DFT results

HSE12s run on YI3 (R-3), two-dimensional crystal, thickness of 2 layers finished: E_vac − E_CBM = 3.28 eV
MACE-MPA-0 (machine-learned potential) run on V6AlGe (Pm-3), neutral vanadium antisite on the Ge site, 32 atoms per supercell, pure elements as reference finished: defect formation energy = 1.39 eV
r2SCAN run on InGaAlSb3 (P3m1), substitutional Hg impurity at the In site (site 1 of 2), 1 out of 6 finished: substitution energy E_sub = 0.95 eV
PBEsol run on Co5Cu3Al2 (Pm) finished: density = 7.888 g/cm³, mean nearest-neighbour distance = 2.427 angstrom, cell length a = 4.496 angstrom, cell length b = 2.543 angstrom, lattice parameter c = 10.09 angstrom, β angle of the conventional unit cell = 100.4 degrees
SevenNet-0 (machine-learned potential) run on Ta3Mo4Cr (P4/mmm) finished: stiffness matrix element C44 = 40.72 GPa, Hill-averaged Poisson ratio = 0.416, longitudinal sound speed in the polycrystalline material = 4.713 km s⁻¹, polycrystalline shear wave velocity = 1.783 km s⁻¹, elastic Debye temperature θ_D = 237.5 K
HSE06 run on Ti3Ni3GeSi2 (P-62m), (10-10) surface, 10.5 Å film finished: electronic DOS in a window of about ±0.2 eV centered on the Fermi energy = 0.340 states/eV per atom
HISS run on CsP2H3O6 (P-1) finished: computed largest eigenvalue gap in the neighborhood of the Fermi level = 7.859 eV, computed energy gap between occupied and unoccupied states = 7.859 eV
MEAM (force field) run on Ti5Ni7 (P-3m1), (10-10) surface, 12.4 Å film finished: surface energy σ = 2.50 J/m^2
PBEsol run on Cs2MgBr3Cl (Immm) finished: formation enthalpy = -1.89 eV atom⁻¹
HISS run on HfBi3 (Cmcm) finished: computed electronic band gap = 0.00 eV
HSE06 run on TaAu5 (Amm2), neutral Au vacancy (site 3 of 5), simulation box of 36 atoms finished: electronic DOS in a window of about ±0.4 eV centered on the Fermi energy = 0.406 states/eV per atom
HSE06 run on Nb5V(100) (C2/m), 14.5 Å thick layer finished: work function Φ = 3.63 eV
PBEsol run on MgSc2Fe(110) (P4/mmm), 4.4 Å thick layer finished: computed electronic band gap = 0.00 eV
HSE06 run on Pt3AuZn2(110) (P4/mmm), 6.0 Å thick layer (remark: doubtful: it includes the strain energy of another functional's geometry) finished: surface energy σ = 1.55 J/m^2
r2SCAN+D3(BJ) run on In3GaSe4 (P1) finished: cell length a = 3.948 angstrom, cell length b = 6.855 angstrom, lattice parameter c = 17.22 angstrom
r2SCAN+rVV10 run on ε-InSe (P-6m2), Cd substituting for Se (site 1 of 2), 1 in 16 (remark: doubtful: it includes the strain energy of another functional's geometry) finished: substitution energy E_sub = 2.77 eV